Computed values

SrMg5In (P4/nmm, #129), spin polarization neglected / r²SCAN / formation enthalpy -0.17 eV per atom
LuZrFe8B2 (P6/mmm, #191) / r²SCAN / formation enthalpy -0.19 eV per atom
Hg3As4O12Br2 (P-1, #2) / r2SCAN+rVV10 / formation enthalpy -1.08 eV per atom
MnTi2GeO6 (P-31m, #162) / r2SCAN+U / formation enthalpy -2.35 eV per atom
ferric oxide (C2/m, #12) / r2SCAN+U / formation enthalpy -1.54 eV per atom [measured: Fe2O3 (hematite, R-3c): formation enthalpy = -824.4 kJ/mol (298 K)]
AuAl2TiS5 (Pmmm, #47) / r2SCAN+rVV10 / formation enthalpy -1.03 eV per atom
Ca4NiO5 (Immm) / r2SCAN+U / formation enthalpy -2.81 eV per atom
ScAlTiO5 (Cmc21, #36) / r²SCAN / formation enthalpy -3.46 eV per atom
Cd4BeO5 (P1, #1) / r²SCAN / formation enthalpy -1.45 eV per atom
α-PbO2-type magnesium fluoride / r2SCAN+U / formation enthalpy -3.84 eV per atom [measured: MgF2 (P42/mnm): formation enthalpy = -1113.7 kJ/mol, or -3.8476 eV/atom (298 K)]
LiGa3GeBiSb (P3m1, #156) / r2SCAN+D4 / formation enthalpy -0.18 eV per atom
YScO2(O2) (Cm) / r²SCAN / formation enthalpy -3.15 eV per atom
Zr2CoRh5 (P4/mmm, #123) / r²SCAN / formation enthalpy -0.65 eV per atom
Ba3RhNb4O15 (P4/mbm) / r²SCAN / formation enthalpy -2.83 eV per atom
Nb2SeO6 (P-1, #2) / r2SCAN+rVV10 / formation enthalpy -2.36 eV per atom
La2Mg3Ge3 (Pbam, #55) / r²SCAN / formation enthalpy -0.64 eV per atom
jacobsite (manganese ferrite) / r2SCAN+U / formation enthalpy -1.83 eV per atom [measured: formation enthalpy = -1228.8 kJ/mol (cubic, 298 K)]
β-Fe2O(PO4) / r2SCANh / formation enthalpy -2.12 eV per atom
Sr4Mo4O11 (C2/m, #12) / r²SCAN / formation enthalpy -2.50 eV per atom
Ag2BiSnO6 (C2) / r²SCAN / formation enthalpy -0.78 eV per atom
In2Sb2Te3 (R-3m) / rev-vdW-DF2 / formation enthalpy -0.19 eV per atom
PdTi2O6 (P21/c), no spin / r²SCAN / formation enthalpy -2.35 eV per atom
RaRhCuH6 (C2/m, #12) / r2SCAN+rVV10 / formation enthalpy -0.36 eV per atom
Nb5Fe3 (R-3m, #166) / r²SCAN / formation enthalpy 0.16 eV per atom
Sc3MoN5 (R-3m, #166) / r²SCAN / formation enthalpy -1.41 eV per atom
WRe3C4 (P-6m2, #187) / r²SCAN / formation enthalpy 0.13 eV per atom
GaAlI4 (P21/c) / HSE / formation enthalpy -0.69 eV per atom
Ir5Bi (P-1, #2) / r²SCAN / formation enthalpy 0.03 eV per atom
W3Pb (Pmmn) / r²SCAN / formation enthalpy 0.05 eV per atom
TiW6Fe (R-3m, #166) / r²SCAN / formation enthalpy 0.03 eV per atom
Ni3In2Bi5 (P-1, #2) / r2SCAN+rVV10 / formation enthalpy -0.06 eV per atom
Pd3Au8 (C2/m) / r²SCAN / formation enthalpy -0.10 eV per atom